First-principles data

Sn$_2$Au$_2$Sr (space group I4/mmm)
functional: r²SCAN
unsigned quadrupole coupling constant (QCC) of Au: 159 MHz
frequency of the uppermost Au NQR line: 79.5 MHz

Ba5SrPd (space group Immm)
functional: r²SCAN
unsigned quadrupole coupling constant (QCC) of Pd: 89.3 MHz
frequency of the uppermost Pd NQR line: 26.8 MHz

GaIr$_2$Zr$_2$ (space group C2/c)
functional: r²SCAN
unsigned quadrupole coupling constant (QCC) of Ir: 646 MHz
frequency of the uppermost Ir NQR line: 362 MHz

AuPdHf$_4$ (space group P4/mmm)
functional: r²SCAN
unsigned quadrupole coupling constant (QCC) of Au: 293 MHz
frequency of the uppermost Au NQR line: 147 MHz

IrPuRbO$_6$ (space group C2/m)
functional: r²SCAN+U
unsigned quadrupole coupling constant (QCC) of Ir: 262 MHz
frequency of the uppermost Ir NQR line: 134 MHz

HgRbICl$_2$ (space group Pmmn)
functional: r²SCAN+rVV10
unsigned quadrupole coupling constant (QCC) of Hg: 399 MHz
frequency of the uppermost Hg NQR line: 213 MHz

IrNiMg$_4$ (space group P4/mmm)
functional: r²SCAN
unsigned quadrupole coupling constant (QCC) of Ir: 284 MHz
frequency of the uppermost Ir NQR line: 142 MHz

Ca2Rh3IrSb4 (space group P-4m2)
functional: r²SCAN
unsigned quadrupole coupling constant (QCC) of Ir: 97.9 MHz
frequency of the uppermost Ir NQR line: 48.9 MHz

Cu$_2$NiSr$_8$ (space group C2/m)
functional: r²SCAN+rVV10
unsigned quadrupole coupling constant (QCC) of Cu: 12.2 MHz
frequency of the uppermost Cu NQR line: 6.93 MHz

Sr3Pd2Au2Ge4 (space group Immm)
functional: r²SCAN
unsigned quadrupole coupling constant (QCC) of Au: 474 MHz
frequency of the uppermost Au NQR line: 240 MHz

UHg$_2$Cs$_2$Br$_6$ (space group C2/m)
functional: r²SCAN+rVV10
unsigned quadrupole coupling constant (QCC) of Hg: 75.8 MHz
frequency of the uppermost Hg NQR line: 37.9 MHz

Ir$_2$Ca$_2$Ge$_2$B (space group C2/m)
functional: r²SCAN
unsigned quadrupole coupling constant (QCC) of Ir: 97.2 MHz
frequency of the uppermost Ir NQR line: 51.0 MHz

PtMnHf$_2$ (space group P4/mmm)
functional: r²SCAN
unsigned quadrupole coupling constant (QCC) of Mn: 1.11 MHz
frequency of the uppermost Mn NQR line: 0.333 MHz
V$_{zz}$ at the Pt nucleus: 13.4 ×10²¹ V/m²
platinum electric field gradient (EFG) asymmetry parameter: 0.00

NpHgLiO$_5$ (space group C2/c)
functional: r²SCAN
unsigned quadrupole coupling constant (QCC) of Hg: 565 MHz
frequency of the uppermost Hg NQR line: 287 MHz

AlCuCaBa (space group R3m)
functional: r²SCAN+rVV10
unsigned quadrupole coupling constant (QCC) of Ca: 0.794 MHz
frequency of the uppermost Ca NQR line: 0.170 MHz

AuNi$_2$Sc$_3$ (space group P4/mmm)
functional: r²SCAN
unsigned quadrupole coupling constant (QCC) of Au: 95.0 MHz
frequency of the uppermost Au NQR line: 47.5 MHz

Pt$_2$Pd$_3$Sr (space group P6/mmm)
functional: r²SCAN
unsigned quadrupole coupling constant (QCC) of Pd: 24.4 MHz
frequency of the uppermost Pd NQR line: 7.04 MHz
V$_{zz}$ at the Pt nucleus: -4.89 ×10²¹ V/m²
platinum electric field gradient (EFG) asymmetry parameter: 0.00

IrLaSbO (space group P4/nmm)
functional: r²SCAN
unsigned quadrupole coupling constant (QCC) of Ir: 106 MHz
frequency of the uppermost Ir NQR line: 53.1 MHz

AuPd$_6$Sc (space group P4/mmm)
functional: r²SCAN
unsigned quadrupole coupling constant (QCC) of Au: 2.82 MHz
frequency of the uppermost Au NQR line: 1.41 MHz

GaIrBa (space group P6$_3$/mmc)
functional: r²SCAN
unsigned quadrupole coupling constant (QCC) of Ir: 275 MHz
frequency of the uppermost Ir NQR line: 138 MHz

Al$_3$Zn$_4$AuSr$_2$ (space group P$\bar{4}$m2)
functional: r²SCAN
unsigned quadrupole coupling constant (QCC) of Au: 176 MHz
frequency of the uppermost Au NQR line: 87.9 MHz

Zn$_2$HgCs$_2$Cl$_6$ (space group P$\bar{1}$)
functional: r²SCAN+rVV10
unsigned quadrupole coupling constant (QCC) of Hg: 49.2 MHz
frequency of the uppermost Hg NQR line: 24.6 MHz

Ir$_2$BaAs$_2$ (space group C2/c)
functional: r²SCAN
unsigned quadrupole coupling constant (QCC) of Ir: 276 MHz
frequency of the uppermost Ir NQR line: 157 MHz

GaAu$_3$Sr (space group P6$_3$/mmc)
functional: r²SCAN
unsigned quadrupole coupling constant (QCC) of Au: 349 MHz
frequency of the uppermost Au NQR line: 176 MHz

AuRbPSe$_2$S (space group C2/m)
functional: r²SCAN+rVV10
unsigned quadrupole coupling constant (QCC) of Au: 637 MHz
frequency of the uppermost Au NQR line: 318 MHz

AlAuSr (space group P6$_3$/mmc)
functional: r²SCAN
unsigned quadrupole coupling constant (QCC) of Au: 360 MHz
frequency of the uppermost Au NQR line: 180 MHz

PtIr$_2$RuLa$_8$ (space group P2/m)
functional: r²SCAN
unsigned quadrupole coupling constant (QCC) of Ir: 302 MHz
frequency of the uppermost Ir NQR line: 168 MHz
V$_{zz}$ at the Pt nucleus: 18.5 ×10²¹ V/m²
platinum electric field gradient (EFG) asymmetry parameter: 0.90

Au$_4$SrGe$_2$ (space group C2/m)
functional: r²SCAN
unsigned quadrupole coupling constant (QCC) of Au: 292 MHz
frequency of the uppermost Au NQR line: 147 MHz

Bi$_3$AuPd$_4$Sr$_2$ (space group P$\bar{4}$m2)
functional: r²SCAN+rVV10
unsigned quadrupole coupling constant (QCC) of Au: 163 MHz
frequency of the uppermost Au NQR line: 81.3 MHz

Ba2PtAuN (space group P4/mmm)
functional: r²SCAN+rVV10
unsigned quadrupole coupling constant (QCC) of Au: 98.9 MHz
frequency of the uppermost Au NQR line: 49.4 MHz

IrVSi (space group Pnma)
functional: r²SCAN
unsigned quadrupole coupling constant (QCC) of Ir: 144 MHz
frequency of the uppermost Ir NQR line: 78.4 MHz

AuLa$_3$GeSe$_7$ (space group P6$_3$)
functional: r²SCAN+rVV10
unsigned quadrupole coupling constant (QCC) of Au: 462 MHz
frequency of the uppermost Au NQR line: 231 MHz